Relaxed structures from a DFT study of interstitial B at the coincidence interface of B20 CoSi(001) with Ta-terminated WC-type TaN(0001)

They can include metastable forms and reference structures, such as a clean host or a free molecule. Learned potentials proposed many of the starting structures, and made any amorphous part.

A slab (BCo80N63Si80Ta84, net moment 2.7 μB), relaxed in r2SCAN with the first 74 atoms held:
308
Lattice="8.7644 0 0 -4.3822 17.5288 0 0 0 33.45" pbc="T T F"
N 7.292 2.448 13.733
N 1.429 2.474 13.706
N 4.379 2.505 13.719
N -0.018 4.941 13.67
N 2.913 4.954 13.697
N 5.825 4.983 13.695
N -1.473 7.415 13.727
N 1.437 7.44 13.696
N 0.001 9.927 13.716
N 5.828 0.007 13.765
N 4.38 7.473 13.751
N 2.921 9.933 13.775
N 5.842 9.959 13.778
N -1.463 12.439 13.833
N 1.44 12.474 13.785
N 0.008 15.025 13.794
N -1.473 17.503 13.765
N 4.363 17.49 13.776
N 4.381 12.469 13.867
N -2.93 14.991 13.857
N 2.909 14.967 13.851
Ta 2.89 1.722 15.095
Ta 7.297 4.138 15.067
Ta 2.886 6.648 15.109
Ta -1.422 9.074 15.103
Ta 0.023 1.628 15.238
Ta 1.437 4.118 15.25
Ta 4.364 4.226 15.189
Ta 0.008 6.552 15.202
Ta 2.894 11.606 15.223
Ta -1.439 14.159 15.224
Ta -0.01 16.723 15.237
Ta 2.881 16.682 15.194
Ta 5.803 1.726 15.277
Ta 5.821 6.644 15.283
Ta 1.441 9.048 15.258
Ta 4.381 9.159 15.267
Ta 0.008 11.543 15.253
Ta 1.414 14.095 15.29
Ta 5.857 11.592 15.386
Ta 4.412 14.145 15.418
Ta -2.922 16.674 15.365
Co 3.571 2.941 17.19
Co 7.95 3.071 17.195
Co 3.635 7.631 17.232
Co -0.873 7.708 17.216
Si 7.155 0.812 17.318
Si 2.756 5.24 17.264
Si 7.116 5.425 17.272
Si 2.671 0.666 17.35
Si 2.774 9.882 17.358
Si -1.777 9.964 17.398
Co 3.743 12.031 17.443
Co -0.918 12.128 17.419
Co -0.904 16.055 17.429
Co 3.705 16.214 17.409
Si 2.769 14.113 17.507
Si 1.381 12.011 17.594
Si -1.949 14.087 17.613
Si 1.373 16.198 17.593
Si 1.377 7.549 17.685
Si 1.378 2.992 17.815
Si 5.741 3.105 17.772
Co 0.522 5.383 17.993
Co 4.878 5.384 18.036
Si 5.742 7.591 17.963
Co 0.504 9.844 18.002
Co 4.888 0.867 18.053
Co 0.491 0.895 18.177
Co 0.541 14.1 18.211
Si -3.023 16.18 18.212
Co 4.858 9.792 18.264
Si 5.747 11.91 18.281
Co 4.791 14.097 18.467
Ta -0.011 1.605 6.521
Ta 2.911 1.606 6.519
Ta 5.832 1.606 6.52
Ta 1.45 4.12 6.5
Ta 4.372 4.12 6.501
Ta 7.293 4.12 6.5
Ta -0.01 6.638 6.503
Ta 2.912 6.638 6.505
Ta 5.832 6.639 6.506
Ta 1.452 9.15 6.526
Ta -1.471 9.15 6.527
Ta 4.373 9.15 6.531
Ta -0.01 16.633 6.549
Ta -0.009 11.65 6.553
Ta 2.914 11.65 6.557
Ta 5.833 11.65 6.559
Ta -1.471 14.141 6.567
Ta 1.452 14.141 6.565
Ta 4.373 14.141 6.571
Ta -2.932 16.632 6.553
Ta 2.912 16.632 6.551
N 1.449 2.449 7.983
N 4.372 2.449 7.983
N 7.293 2.448 7.983
N -0.011 4.961 7.968
N 2.911 4.962 7.969
N 5.832 4.963 7.97
N -1.471 7.473 7.981
N 1.451 7.473 7.98
N 4.373 7.474 7.984
N -0.009 9.979 8.008
N 2.914 9.98 8.012
N 5.833 9.98 8.014
N -1.471 12.477 8.037
N 1.453 12.477 8.035
N 4.374 12.478 8.041
N -2.932 14.971 8.042
N -0.01 14.971 8.037
N 2.914 14.971 8.04
N -1.472 17.47 8.013
N 1.451 17.47 8.013
N 4.372 17.469 8.015
Ta -0.011 1.618 9.41
Ta 2.91 1.619 9.406
Ta 5.832 1.619 9.409
Ta 1.45 4.126 9.386
Ta 4.371 4.127 9.386
Ta 7.293 4.126 9.384
Ta -0.01 6.635 9.389
Ta 2.912 6.636 9.391
Ta 5.832 6.636 9.394
Ta -1.47 9.142 9.415
Ta 1.452 9.142 9.416
Ta 4.373 9.143 9.423
Ta -0.009 11.644 9.446
Ta -2.932 16.642 9.449
Ta -0.01 16.644 9.441
Ta 2.912 16.643 9.445
Ta 2.914 11.645 9.453
Ta 5.834 11.645 9.458
Ta -1.471 14.144 9.464
Ta 1.452 14.144 9.46
Ta 4.374 14.143 9.473
N 7.291 2.449 10.849
N 1.445 2.458 10.848
N 4.374 2.459 10.848
N -0.008 4.959 10.83
N 2.909 4.96 10.833
N 5.829 4.967 10.833
N -1.474 7.462 10.847
N 1.449 7.468 10.844
N 4.375 7.471 10.854
N -0.005 9.97 10.874
N 2.915 9.971 10.885
N 5.831 9.977 10.888
N -1.473 12.474 10.918
N 1.453 12.477 10.909
N 4.378 12.478 10.93
N -2.933 14.976 10.931
N -0.009 14.978 10.913
N 2.916 14.972 10.923
N -1.475 17.476 10.885
N 1.45 17.483 10.885
N 4.374 17.475 10.892
Ta -0.015 1.62 12.31
Ta 2.909 1.627 12.287
Ta 5.83 1.63 12.315
Ta 1.448 4.129 12.283
Ta 4.371 4.137 12.278
Ta 7.288 4.126 12.259
Ta -0.012 6.624 12.279
Ta 2.912 6.63 12.274
Ta 5.829 6.634 12.3
Ta -1.472 9.127 12.297
Ta 1.456 9.131 12.315
Ta 4.377 9.137 12.333
Ta -0.007 11.636 12.345
Ta 2.91 16.648 12.345
Ta -0.01 16.66 12.341
Ta 2.917 11.637 12.357
Ta 5.835 11.64 12.387
Ta -1.467 14.144 12.375
Ta 1.453 14.145 12.37
Ta 4.375 14.142 12.411
Ta -2.934 16.648 12.371
Co 2.655 4.357 19.345
Co 7.029 4.38 19.319
Si 3.553 2.198 19.435
Si 7.912 2.227 19.431
Si 3.536 6.642 19.414
Si -0.827 6.658 19.397
Co -1.702 8.829 19.434
Co 2.613 8.782 19.386
Co 2.621 17.486 19.427
Si -0.797 11.051 19.542
Co -1.683 17.501 19.515
Si 3.515 11.029 19.584
Co 2.608 13.115 19.564
Si -0.812 15.349 19.623
Si 3.489 15.405 19.644
Co -1.704 13.162 19.664
Si 0.515 4.418 20.17
Si 4.903 4.428 20.188
Si 0.512 8.828 20.217
Si 0.512 0.043 20.335
Si 4.909 0.025 20.288
Co 1.41 2.176 20.319
Co 5.785 2.166 20.29
Co 1.397 6.558 20.291
Co 5.795 6.575 20.28
Si 4.91 8.814 20.309
Co 1.399 10.928 20.445
Si 0.521 13.178 20.384
Co 5.796 10.949 20.457
Si 4.898 13.183 20.496
Co -2.972 15.335 20.509
Co 1.391 15.302 20.484
Co 3.603 3.116 21.571
Co 7.962 3.12 21.559
Si 2.713 5.239 21.609
Si 7.094 5.248 21.606
Co -0.775 7.487 21.577
Co 3.586 7.483 21.586
Si 2.715 0.882 21.697
Si 7.08 0.881 21.684
Si -1.638 9.629 21.705
Si 2.714 9.603 21.716
Co 3.563 11.85 21.736
Co -0.762 11.859 21.748
Co -0.769 16.271 21.73
Co 3.57 16.282 21.72
Si -1.657 14.019 21.824
Si 2.705 14.007 21.806
Si 1.335 3.065 22.44
Si 5.726 3.065 22.445
Co 0.464 5.299 22.482
Co 4.855 5.293 22.486
Si 1.348 7.431 22.456
Si 5.734 7.422 22.459
Co 0.462 0.928 22.559
Co 4.855 0.928 22.562
Co 0.476 9.661 22.59
Co 4.857 9.67 22.598
Si 1.35 11.793 22.615
Si 5.737 11.806 22.59
Si -3.055 16.221 22.579
Si 1.342 16.22 22.577
Co 0.476 14.06 22.676
Co 4.848 14.052 22.669
Co 2.649 4.366 23.766
Co 7.036 4.379 23.774
Si 3.545 6.583 23.842
Co -1.728 8.733 23.811
Co 2.655 0.007 23.856
Co 7.036 0.012 23.869
Si 3.544 2.251 23.873
Si 7.921 2.252 23.875
Si -0.833 6.603 23.876
Co 2.656 8.718 23.851
Co -1.724 13.113 23.937
Co 2.637 13.134 23.933
Si -0.811 10.967 23.986
Si 3.547 10.964 23.996
Si -0.842 15.391 23.979
Si 3.54 15.393 23.977
Si 0.52 0.077 24.74
Si 4.906 0.083 24.741
Co 1.409 2.217 24.7
Co 5.792 2.224 24.706
Si 0.522 4.427 24.663
Si 4.914 4.44 24.669
Co 1.399 6.554 24.672
Co 5.798 6.581 24.698
Si 0.545 8.796 24.73
Si 4.916 8.787 24.717
Co 5.801 10.93 24.79
Si 0.523 13.194 24.806
Si 4.909 13.209 24.796
Co -2.974 15.371 24.793
Co 1.412 15.362 24.794
Co 1.452 10.937 24.862
Co 3.521 7.473 25.933
B 2.578 9.265 25.906
Co 3.552 3.156 25.967
Co 7.926 3.156 25.973
Co -0.83 7.54 25.998
Co -0.829 16.319 26.048
Co -0.834 11.863 26.092
Co 3.551 11.939 26.089
Co 3.549 16.316 26.059
Si 2.664 5.268 26.23
Si 2.675 0.941 26.282
Si 7.057 0.941 26.281
Si 7.048 5.295 26.257
Si -1.695 14.06 26.324
Si -1.732 9.643 26.402
Si 2.684 14.094 26.36
Co 0.476 5.326 26.802
Co 4.859 5.352 26.808
Co 4.696 9.708 26.791
Co 0.488 0.993 26.852
Co 4.87 1.002 26.855
Si 1.307 3.149 26.86
Si 5.69 3.163 26.866
Si 1.34 7.445 26.864
Si 5.647 7.529 26.877
Co 0.644 9.65 26.888
Si 5.7 11.861 26.936
Co 4.893 14.127 26.914
Co 0.479 14.152 26.908
Si -3.064 16.321 26.928
Si 1.31 16.328 26.936
Si 1.302 12.001 26.97
Si 2.744 10.243 27.741

A slab (Co80N63Si80Ta84, net moment 1.8 μB), relaxed in r2SCAN with the first 74 atoms held:
307
Lattice="8.7644 0 0 -4.3822 17.5288 0 0 0 33.45" pbc="T T F"
N 7.292 2.448 13.733
N 1.429 2.474 13.706
N 4.379 2.505 13.719
N -0.018 4.941 13.67
N 2.913 4.954 13.697
N 5.825 4.983 13.695
N -1.473 7.415 13.727
N 1.437 7.44 13.696
N 0.001 9.927 13.716
N 5.828 0.007 13.765
N 4.38 7.473 13.751
N 2.921 9.933 13.775
N 5.842 9.959 13.778
N -1.463 12.439 13.833
N 1.44 12.474 13.785
N 0.008 15.025 13.794
N -1.473 17.503 13.765
N 4.363 17.49 13.776
N 4.381 12.469 13.867
N -2.93 14.991 13.857
N 2.909 14.967 13.851
Ta 2.89 1.722 15.095
Ta 7.297 4.138 15.067
Ta 2.886 6.648 15.109
Ta -1.422 9.074 15.103
Ta 0.023 1.628 15.238
Ta 1.437 4.118 15.25
Ta 4.364 4.226 15.189
Ta 0.008 6.552 15.202
Ta 2.894 11.606 15.223
Ta -1.439 14.159 15.224
Ta -0.01 16.723 15.237
Ta 2.881 16.682 15.194
Ta 5.803 1.726 15.277
Ta 5.821 6.644 15.283
Ta 1.441 9.048 15.258
Ta 4.381 9.159 15.267
Ta 0.008 11.543 15.253
Ta 1.414 14.095 15.29
Ta 5.857 11.592 15.386
Ta 4.412 14.145 15.418
Ta -2.922 16.674 15.365
Co 3.571 2.941 17.19
Co 7.95 3.071 17.195
Co 3.635 7.631 17.232
Co -0.873 7.708 17.216
Si 7.155 0.812 17.318
Si 2.756 5.24 17.264
Si 7.116 5.425 17.272
Si 2.671 0.666 17.35
Si 2.774 9.882 17.358
Si -1.777 9.964 17.398
Co 3.743 12.031 17.443
Co -0.918 12.128 17.419
Co -0.904 16.055 17.429
Co 3.705 16.214 17.409
Si 2.769 14.113 17.507
Si 1.381 12.011 17.594
Si -1.949 14.087 17.613
Si 1.373 16.198 17.593
Si 1.377 7.549 17.685
Si 1.378 2.992 17.815
Si 5.741 3.105 17.772
Co 0.522 5.383 17.993
Co 4.878 5.384 18.036
Si 5.742 7.591 17.963
Co 0.504 9.844 18.002
Co 4.888 0.867 18.053
Co 0.491 0.895 18.177
Co 0.541 14.1 18.211
Si -3.023 16.18 18.212
Co 4.858 9.792 18.264
Si 5.747 11.91 18.281
Co 4.791 14.097 18.467
Ta -0.011 1.605 6.521
Ta 2.911 1.606 6.519
Ta 5.832 1.606 6.52
Ta 1.45 4.12 6.5
Ta 4.372 4.12 6.501
Ta 7.293 4.12 6.5
Ta -0.01 6.638 6.503
Ta 2.912 6.638 6.505
Ta 5.832 6.638 6.506
Ta 1.452 9.15 6.526
Ta -1.471 9.15 6.527
Ta 4.373 9.15 6.531
Ta -0.01 16.633 6.549
Ta -0.009 11.65 6.553
Ta 2.914 11.65 6.557
Ta 5.833 11.65 6.559
Ta -1.471 14.141 6.567
Ta 1.452 14.141 6.565
Ta 4.373 14.141 6.571
Ta -2.932 16.632 6.553
Ta 2.912 16.632 6.551
N 1.449 2.449 7.983
N 4.372 2.449 7.983
N 7.293 2.448 7.983
N -0.011 4.961 7.968
N 2.911 4.962 7.969
N 5.832 4.962 7.97
N -1.471 7.473 7.981
N 1.451 7.473 7.98
N 4.373 7.474 7.984
N -0.009 9.979 8.008
N 2.914 9.98 8.012
N 5.833 9.98 8.014
N -1.471 12.477 8.037
N 1.453 12.477 8.035
N 4.374 12.478 8.041
N -2.932 14.971 8.042
N -0.01 14.971 8.037
N 2.914 14.971 8.04
N -1.472 17.47 8.013
N 1.451 17.47 8.013
N 4.372 17.469 8.015
Ta -0.011 1.618 9.41
Ta 2.91 1.619 9.406
Ta 5.832 1.619 9.409
Ta 1.45 4.126 9.386
Ta 4.371 4.127 9.386
Ta 7.293 4.126 9.384
Ta -0.01 6.635 9.389
Ta 2.912 6.636 9.391
Ta 5.832 6.636 9.394
Ta -1.47 9.142 9.415
Ta 1.452 9.142 9.416
Ta 4.373 9.143 9.423
Ta -0.009 11.644 9.446
Ta -2.932 16.642 9.449
Ta -0.01 16.644 9.441
Ta 2.912 16.643 9.445
Ta 2.914 11.645 9.453
Ta 5.834 11.645 9.458
Ta -1.471 14.144 9.465
Ta 1.452 14.144 9.46
Ta 4.374 14.143 9.473
N 7.291 2.449 10.849
N 1.445 2.458 10.848
N 4.374 2.459 10.848
N -0.008 4.959 10.83
N 2.909 4.96 10.833
N 5.829 4.967 10.833
N -1.474 7.462 10.847
N 1.449 7.468 10.844
N 4.375 7.471 10.854
N -0.005 9.97 10.874
N 2.915 9.971 10.885
N 5.831 9.977 10.888
N -1.473 12.474 10.918
N 1.453 12.477 10.909
N 4.378 12.478 10.93
N -2.933 14.976 10.931
N -0.009 14.978 10.913
N 2.916 14.972 10.923
N -1.475 17.475 10.885
N 1.45 17.483 10.885
N 4.374 17.475 10.892
Ta -0.015 1.62 12.31
Ta 2.909 1.627 12.287
Ta 5.83 1.63 12.315
Ta 1.448 4.129 12.283
Ta 4.371 4.137 12.278
Ta 7.288 4.126 12.259
Ta -0.012 6.624 12.279
Ta 2.912 6.63 12.274
Ta 5.829 6.634 12.3
Ta -1.472 9.127 12.297
Ta 1.456 9.131 12.315
Ta 4.377 9.137 12.333
Ta -0.007 11.636 12.345
Ta 2.91 16.648 12.345
Ta -0.01 16.66 12.341
Ta 2.917 11.637 12.357
Ta 5.835 11.64 12.387
Ta -1.467 14.144 12.375
Ta 1.453 14.145 12.37
Ta 4.375 14.142 12.411
Ta -2.934 16.648 12.371
Co 2.655 4.355 19.347
Co 7.029 4.38 19.321
Si 3.553 2.198 19.438
Si 7.911 2.227 19.433
Si 3.535 6.64 19.416
Si -0.824 6.657 19.4
Co -1.705 8.825 19.432
Co 2.614 8.781 19.384
Co 2.62 17.489 19.428
Si -0.798 11.048 19.536
Co -1.684 17.503 19.517
Si 3.515 11.03 19.58
Co 2.608 13.117 19.561
Si -0.813 15.351 19.623
Si 3.489 15.408 19.643
Co -1.706 13.161 19.664
Si 0.517 4.421 20.174
Si 4.902 4.428 20.192
Si 0.512 8.823 20.218
Si 0.512 0.045 20.337
Si 4.908 0.027 20.29
Co 1.41 2.176 20.326
Co 5.784 2.166 20.296
Co 1.401 6.558 20.291
Co 5.794 6.571 20.283
Si 4.909 8.811 20.308
Co 1.398 10.926 20.436
Si 0.521 13.182 20.38
Co 5.796 10.947 20.452
Si 4.898 13.186 20.494
Co -2.973 15.338 20.51
Co 1.391 15.306 20.483
Co 3.605 3.118 21.578
Co 7.965 3.121 21.563
Si 2.712 5.242 21.617
Si 7.095 5.248 21.611
Co -0.779 7.484 21.579
Co 3.589 7.481 21.589
Si 2.715 0.883 21.702
Si 7.08 0.881 21.69
Si -1.644 9.621 21.704
Si 2.713 9.6 21.712
Co -0.77 11.855 21.73
Co 3.563 11.852 21.728
Co -0.769 16.273 21.73
Co 3.57 16.284 21.72
Si -1.658 14.022 21.823
Si 2.707 14.011 21.801
Si 1.337 3.067 22.449
Si 5.726 3.065 22.451
Co 0.467 5.297 22.492
Co 4.85 5.296 22.498
Si 1.35 7.429 22.459
Si 5.733 7.419 22.463
Co 0.464 0.928 22.564
Co 4.855 0.927 22.568
Co 0.474 9.666 22.575
Co 4.856 9.664 22.595
Si 1.345 11.806 22.585
Si 5.731 11.806 22.585
Si -3.055 16.22 22.583
Si 1.341 16.218 22.581
Co 0.478 14.062 22.67
Co 4.845 14.055 22.665
Co 2.655 4.369 23.776
Co 7.039 4.373 23.778
Co -1.734 8.732 23.819
Co 2.649 8.73 23.843
Co 2.657 0.003 23.862
Co 7.037 0.008 23.873
Si 3.546 2.25 23.882
Si 7.924 2.248 23.881
Si -0.831 6.601 23.87
Si 3.548 6.602 23.873
Co -1.73 13.117 23.927
Co 2.641 13.13 23.923
Si -0.826 10.97 23.966
Si 3.538 10.968 23.967
Si -0.843 15.385 23.982
Si 3.542 15.389 23.98
Si 0.521 0.07 24.747
Si 4.907 0.073 24.748
Co 1.413 2.216 24.708
Co 5.794 2.218 24.71
Si 0.53 4.434 24.674
Si 4.915 4.435 24.675
Co 1.411 6.573 24.697
Co 5.797 6.574 24.698
Si 0.535 8.799 24.727
Si 4.918 8.787 24.733
Co 5.802 10.932 24.777
Co 1.409 10.954 24.791
Si 0.527 13.19 24.807
Si 4.908 13.193 24.797
Co -2.975 15.365 24.794
Co 1.414 15.351 24.798
Co 7.934 3.15 25.976
Co 3.553 3.156 25.978
Co -0.826 7.504 25.982
Co 3.552 7.492 25.992
Co -0.833 11.879 26.067
Co 3.556 11.884 26.059
Co -0.831 16.306 26.056
Co 3.544 16.302 26.064
Si 2.677 5.284 26.249
Si 7.061 5.279 26.24
Si 2.676 0.933 26.286
Si 7.057 0.929 26.285
Si -1.703 9.634 26.322
Si 2.681 9.634 26.31
Si -1.698 14.047 26.328
Si 2.681 14.043 26.342
Co 0.488 5.337 26.812
Co 4.875 5.337 26.822
Co 0.489 0.986 26.857
Co 4.871 0.99 26.859
Si 1.311 3.149 26.867
Si 5.697 3.148 26.871
Si 1.317 7.487 26.884
Si 5.702 7.499 26.877
Co 0.491 9.697 26.874
Co 4.867 9.696 26.872
Si 1.32 11.89 26.947
Si 5.696 11.873 26.945
Co 0.49 14.114 26.916
Co 4.878 14.111 26.907
Si -3.072 16.305 26.934
Si 1.306 16.305 26.943

A slab (BCo80N63Si80Ta84, net moment 2 μB), relaxed in r2SCAN with the first 74 atoms held:
308
Lattice="8.7644 0 0 -4.3822 17.5288 0 0 0 33.45" pbc="T T F"
N 7.292 2.448 13.733
N 1.429 2.474 13.706
N 4.379 2.505 13.719
N -0.018 4.941 13.67
N 2.913 4.954 13.697
N 5.825 4.983 13.695
N -1.473 7.415 13.727
N 1.437 7.44 13.696
N 0.001 9.927 13.716
N 5.828 0.007 13.765
N 4.38 7.473 13.751
N 2.921 9.933 13.775
N 5.842 9.959 13.778
N -1.463 12.439 13.833
N 1.44 12.474 13.785
N 0.008 15.025 13.794
N -1.473 17.503 13.765
N 4.363 17.49 13.776
N 4.381 12.469 13.867
N -2.93 14.991 13.857
N 2.909 14.967 13.851
Ta 2.89 1.722 15.095
Ta 7.297 4.138 15.067
Ta 2.886 6.648 15.109
Ta -1.422 9.074 15.103
Ta 0.023 1.628 15.238
Ta 1.437 4.118 15.25
Ta 4.364 4.226 15.189
Ta 0.008 6.552 15.202
Ta 2.894 11.606 15.223
Ta -1.439 14.159 15.224
Ta -0.01 16.723 15.237
Ta 2.881 16.682 15.194
Ta 5.803 1.726 15.277
Ta 5.821 6.644 15.283
Ta 1.441 9.048 15.258
Ta 4.381 9.159 15.267
Ta 0.008 11.543 15.253
Ta 1.414 14.095 15.29
Ta 5.857 11.592 15.386
Ta 4.412 14.145 15.418
Ta -2.922 16.674 15.365
Co 3.571 2.941 17.19
Co 7.95 3.071 17.195
Co 3.635 7.631 17.232
Co -0.873 7.708 17.216
Si 7.155 0.812 17.318
Si 2.756 5.24 17.264
Si 7.116 5.425 17.272
Si 2.671 0.666 17.35
Si 2.774 9.882 17.358
Si -1.777 9.964 17.398
Co 3.743 12.031 17.443
Co -0.918 12.128 17.419
Co -0.904 16.055 17.429
Co 3.705 16.214 17.409
Si 2.769 14.113 17.507
Si 1.381 12.011 17.594
Si -1.949 14.087 17.613
Si 1.373 16.198 17.593
Si 1.377 7.549 17.685
Si 1.378 2.992 17.815
Si 5.741 3.105 17.772
Co 0.522 5.383 17.993
Co 4.878 5.384 18.036
Si 5.742 7.591 17.963
Co 0.504 9.844 18.002
Co 4.888 0.867 18.053
Co 0.491 0.895 18.177
Co 0.541 14.1 18.211
Si -3.023 16.18 18.212
Co 4.858 9.792 18.264
Si 5.747 11.91 18.281
Co 4.791 14.097 18.467
Ta -0.011 1.605 6.521
Ta 2.911 1.606 6.519
Ta 5.832 1.606 6.52
Ta 1.45 4.12 6.5
Ta 4.372 4.12 6.501
Ta 7.293 4.12 6.5
Ta -0.01 6.638 6.503
Ta 2.912 6.638 6.505
Ta 5.832 6.639 6.506
Ta 1.452 9.15 6.526
Ta -1.471 9.15 6.527
Ta 4.373 9.15 6.531
Ta -0.01 16.633 6.549
Ta 5.833 11.65 6.559
Ta -0.009 11.65 6.553
Ta 2.914 11.65 6.557
Ta -1.471 14.141 6.567
Ta 1.452 14.141 6.565
Ta 4.373 14.141 6.571
Ta -2.932 16.632 6.553
Ta 2.912 16.632 6.551
N 1.449 2.449 7.983
N 4.372 2.449 7.983
N 7.293 2.448 7.983
N -0.011 4.961 7.968
N 2.911 4.962 7.969
N 5.832 4.963 7.97
N -1.471 7.473 7.981
N 1.451 7.473 7.98
N 4.373 7.474 7.984
N -0.009 9.979 8.008
N 2.914 9.98 8.012
N 5.833 9.98 8.014
N -1.471 12.477 8.037
N 1.453 12.477 8.035
N 4.374 12.478 8.041
N -2.932 14.971 8.042
N -0.01 14.971 8.037
N 2.914 14.971 8.04
N -1.472 17.47 8.013
N 1.451 17.47 8.013
N 4.372 17.469 8.016
Ta -0.011 1.618 9.41
Ta 2.91 1.619 9.406
Ta 5.832 1.619 9.409
Ta 1.45 4.126 9.386
Ta 4.371 4.127 9.386
Ta 7.293 4.126 9.384
Ta -0.01 6.635 9.389
Ta 2.912 6.636 9.391
Ta 5.832 6.636 9.394
Ta -1.47 9.142 9.415
Ta 1.452 9.142 9.416
Ta 4.373 9.143 9.423
Ta -0.009 11.644 9.446
Ta -2.932 16.642 9.449
Ta -0.01 16.644 9.441
Ta 2.912 16.643 9.445
Ta 2.914 11.645 9.453
Ta 5.834 11.645 9.458
Ta -1.471 14.144 9.465
Ta 1.452 14.144 9.46
Ta 4.374 14.143 9.473
N 7.291 2.449 10.849
N 1.445 2.458 10.848
N 4.374 2.459 10.848
N -0.008 4.959 10.83
N 2.909 4.96 10.833
N 5.829 4.967 10.833
N -1.474 7.462 10.847
N 1.449 7.468 10.844
N 4.375 7.471 10.854
N -0.005 9.97 10.874
N 2.915 9.971 10.885
N 5.831 9.977 10.888
N -1.473 12.474 10.918
N 1.453 12.477 10.909
N 4.378 12.478 10.93
N -2.933 14.976 10.931
N -0.009 14.978 10.913
N 2.916 14.972 10.923
N -1.475 17.475 10.885
N 1.45 17.483 10.885
N 4.374 17.475 10.892
Ta -0.015 1.62 12.31
Ta 2.909 1.627 12.287
Ta 5.83 1.63 12.315
Ta 1.448 4.129 12.283
Ta 4.371 4.137 12.278
Ta 7.288 4.126 12.259
Ta -0.012 6.624 12.279
Ta 2.912 6.63 12.274
Ta 5.829 6.634 12.3
Ta -1.472 9.127 12.297
Ta 1.456 9.131 12.315
Ta 4.377 9.137 12.333
Ta -0.007 11.636 12.345
Ta 2.91 16.648 12.345
Ta -0.01 16.66 12.341
Ta 2.917 11.637 12.357
Ta 5.835 11.64 12.387
Ta -1.467 14.144 12.375
Ta 1.453 14.145 12.37
Ta 4.375 14.142 12.411
Ta -2.934 16.648 12.371
Co 2.654 4.356 19.345
Co 7.029 4.38 19.319
Si 3.552 2.195 19.435
Si 7.911 2.224 19.43
Si 3.534 6.642 19.412
Si -0.826 6.659 19.396
Co -1.704 8.827 19.434
Co 2.611 8.781 19.385
Co 2.621 17.483 19.427
Si -0.801 11.05 19.537
Co -1.683 17.501 19.516
Si 3.517 11.03 19.583
Co 2.611 13.117 19.563
Si -0.812 15.351 19.626
Si 3.486 15.403 19.648
Co -1.713 13.166 19.662
Si 0.516 4.417 20.169
Si 4.902 4.426 20.187
Si 0.511 8.829 20.219
Si 0.51 0.04 20.337
Si 4.908 0.019 20.288
Co 1.409 2.172 20.323
Co 5.786 2.162 20.289
Co 1.397 6.556 20.29
Co 5.794 6.573 20.279
Si 4.909 8.816 20.309
Co 1.401 10.93 20.438
Si 0.522 13.178 20.373
Co 5.799 10.951 20.461
Si 4.896 13.188 20.504
Co -2.979 15.336 20.51
Co 1.39 15.296 20.493
Co 3.603 3.115 21.57
Co 7.963 3.118 21.555
Si 2.714 5.241 21.609
Si 7.094 5.247 21.602
Co -0.774 7.483 21.575
Co 3.587 7.481 21.583
Si 2.715 0.879 21.697
Si 7.081 0.874 21.685
Si -1.646 9.62 21.707
Si 2.709 9.602 21.714
Co -0.76 11.871 21.731
Co 3.557 11.857 21.736
Co -0.769 16.267 21.737
Co 3.572 16.274 21.728
Si -1.661 14.027 21.817
Si 2.706 14.008 21.823
Si 1.335 3.064 22.439
Si 5.727 3.064 22.437
Co 0.469 5.298 22.479
Co 4.852 5.294 22.486
Si 1.351 7.431 22.458
Si 5.731 7.42 22.457
Co 0.457 0.925 22.56
Co 4.861 0.925 22.554
Co 0.47 9.659 22.58
Co 4.848 9.663 22.593
Si 1.35 11.798 22.603
Si 5.721 11.8 22.596
Si -3.054 16.213 22.593
Si 1.342 16.213 22.586
Co 0.468 14.052 22.692
Co 4.846 14.055 22.69
Co 2.653 0.018 23.841
Co 2.65 4.368 23.764
Co 7.038 4.371 23.764
Co -1.728 8.715 23.813
Co 2.655 8.727 23.84
Co 7.041 0 23.88
Si 7.922 2.247 23.871
Si 3.54 2.251 23.864
Si -0.831 6.592 23.861
Si 3.547 6.596 23.86
Co -1.72 13.101 23.881
Si -0.831 10.961 23.97
Si 3.548 10.979 23.989
Co 2.632 13.13 23.957
Si -0.859 15.369 24.016
Si 3.545 15.374 24.005
Si 0.518 0.067 24.742
Si 4.912 0.095 24.718
Co 1.406 2.221 24.695
Co 5.793 2.223 24.695
Si 0.527 4.435 24.662
Si 4.913 4.433 24.662
Co 1.413 6.564 24.686
Co 5.796 6.561 24.685
Si 0.538 8.785 24.722
Si 4.916 8.775 24.722
Co 1.412 10.944 24.811
Co 5.804 10.921 24.78
Si 0.485 13.166 24.824
Co 1.403 15.337 24.806
Co -2.961 15.362 24.833
Si 4.971 13.189 24.859
Co 3.55 3.157 25.961
Co 7.931 3.155 25.962
Co -0.827 7.482 25.973
Co 3.55 7.472 25.98
Co -0.833 16.388 26.049
Co -0.815 11.789 26.12
Co 3.549 11.908 26.105
Co 3.53 16.287 26.088
Si 2.673 5.277 26.243
Si 7.056 5.276 26.241
Si 7.052 0.936 26.27
Si 2.667 0.98 26.288
Si -1.72 9.581 26.327
Si 2.674 9.607 26.308
Si 2.642 14.051 26.406
B -1.834 14.784 26.546
Co 0.472 1.018 26.844
Co 4.873 1.003 26.85
Co 0.485 5.33 26.808
Co 4.87 5.322 26.81
Co 0.234 14.155 26.848
Si 1.311 3.159 26.854
Si 5.698 3.15 26.856
Si 1.317 7.47 26.874
Si 5.696 7.457 26.876
Co 4.847 9.618 26.867
Co 0.492 9.667 26.872
Si 1.29 16.304 26.93
Si 5.655 11.723 26.995
Si 1.315 11.889 26.968
Co 5.041 14.131 26.965
Si -3.094 16.414 26.965
Si -1.595 13.278 27.874
